DFT results

LiCa2NS (P4/mmm); r2SCAN; energy offset between the first and second valence bands 0.00 eV
Cs(NH3)2NH2 (C2221, orthorhombic); r2SCAN+rVV10; energy offset between the first and second valence bands 0.00 eV
La2ZnNiO6 (R-3, rhombohedral); r2SCAN+U; energy offset between the first and second valence bands 0.01 eV
Ba2Ti11O24 (P1); r2SCAN; energy offset between the first and second valence bands 0.05 eV
orthorhombic cadmium metastannate; r2SCAN; energy offset between the first and second valence bands 0.00 eV
K6TeO6 (R-3); r2SCAN; energy offset between the first and second valence bands 0.00 eV
LiTaSiO5 (P21/c, monoclinic); r2SCAN; energy offset between the first and second valence bands 0.00 eV
K2Mg(NH2)4 (P21/c, monoclinic); r2SCAN; energy offset between the first and second valence bands 0.00 eV
Rh2O3(II)-type alumina; r2SCAN; energy offset between the first and second valence bands 0.06 eV
Ba2ScAlSe5 (Cmc21, orthorhombic); r2SCAN+rVV10; energy offset between the first and second valence bands 0.00 eV
Na5YMo4O16 (I41/a, tetragonal); r2SCAN; energy offset between the first and second valence bands 0.00 eV
SrGa2Si2O8 feldspar; r2SCAN; energy offset between the first and second valence bands 0.00 eV
Cs2Cd2SeS2 (C2/m, monoclinic); r2SCAN+rVV10; energy offset between the first and second valence bands 0.59 eV
C14H10N4O3 (P-1, triclinic); r2SCAN+rVV10; energy offset between the first and second valence bands 0.18 eV
LiAlSeS (Cc, monoclinic); r2SCAN; energy offset between the first and second valence bands 0.16 eV
ZnSe (zinc selenide) (P42/mnm, tetragonal); r2SCAN; energy offset between the first and second valence bands 0.00 eV
Rb2TeO4 (rubidium tellurate) (C2/m, monoclinic); r2SCAN; energy offset between the first and second valence bands 0.08 eV
MgZnPdO4 (Imma); r2SCAN; energy offset between the first and second valence bands 0.29 eV
Na3SbSe3 (P213, cubic); r2SCAN+rVV10; energy offset between the first and second valence bands 0.00 eV
C18H14F4I2N2S2 (P-1, triclinic); r2SCAN+rVV10; energy offset between the first and second valence bands 0.11 eV
C10H10Br2N6O2Zn (P21/m, monoclinic); r2SCAN+rVV10; energy offset between the first and second valence bands 0.00 eV
Fr2P3 (Fmmm); r2SCAN+rVV10; energy offset between the first and second valence bands 0.38 eV
InBr2 (Pnna); r2SCAN+rVV10; energy offset between the first and second valence bands 0.00 eV
BaTi2TeO8 (C2/m); r2SCAN; energy offset between the first and second valence bands 0.16 eV